Computed values

compound	case	theory	remark	result
the 180° domain wall on (110) in polar orthorhombic (Pca21) HfO2	with the tetragonal pattern kept and the polar layers shifted by half a cell	r²SCAN+rVV10	not checked against measurements	wall energy 454.2 mJ/m²; barrier for the whole wall to move one step (with oxygen staying in its cation tetrahedron) 37.5 mJ/m²; field that removes the barrier for the whole wall to move at 0 K (with oxygen staying in its cation tetrahedron) 2.4 MV/cm; change in polarization across the wall (with oxygen staying in its cation tetrahedron) 108.0 μC/cm²; expansion across the wall 10 pm
180° DW on (010) in o-ZrO2 (Pca21)	tetragonal pattern retained, polar layers in registry, εa = 0% and εb = +3% normal to the polar axis	r²SCAN+rVV10	not checked against measurements	wall energy 258 mJ/m²; barrier for the whole wall to move one step (with oxygen staying in its cation tetrahedron) 21.1 mJ/m²; field that removes the barrier for the whole wall to move at 0 K (with oxygen staying in its cation tetrahedron) 1.7 MV/cm; change in polarization across the wall (with oxygen staying in its cation tetrahedron) 97.5 μC/cm²; expansion across the wall 5 pm
180° DW on (100) in o-Hf0.5Zr0.5O2 (Pca21)	with the tetragonal pattern kept and the polar layers shifted by half a cell, cations ordered in planes that alternate along c	LDA on r²SCAN+rVV10 geometries	not checked against measurements	wall energy 476.7 mJ/m²; barrier for the whole wall to move one step (with oxygen staying in its cation tetrahedron) 15.1 mJ/m²
180° domain wall on the (11-20) plane in wurtzite GaN	armchair domain wall between opposite polarities, +2% biaxial strain transverse to the polar axis	LDA on r²SCAN+rVV10 geometries	not checked against measurements	wall energy 356.2 mJ/m²; barrier for the whole wall to move one step 278.3 mJ/m²
180° domain wall on the (11-20) plane in wurtzite AlN	armchair wall separating inversion domains	LDA on r²SCAN+rVV10 geometries	not checked against measurements	wall energy 309.5 mJ/m²; barrier for the whole wall to move one step 293.6 mJ/m²
180° domain wall on the (21-30) plane in wurtzite BN	IDB* with kinks 2.5 u.c. apart, migration step = shift of the existing kinks, -4% biaxial strain ⊥ c	GGA-PBEsol	not checked against measurements	wall energy 1107.8 mJ/m²; barrier for the whole wall to move one step 696.5 mJ/m²; change in polarization across the wall 458.7 μC/cm²
180° domain wall on the (31-40) plane in wurtzite ZnO	IDB* with kinks 3.5 u.c. apart, migration step = shift of the existing kinks, -1% biaxial strain ⊥ c	r²SCAN+rVV10	not checked against measurements	wall energy 219.2 mJ/m²; barrier for the whole wall to move one step 75.2 mJ/m²; field that removes the barrier for the whole wall to move at 0 K 19 MV/cm; change in polarization across the wall 179.4 μC/cm²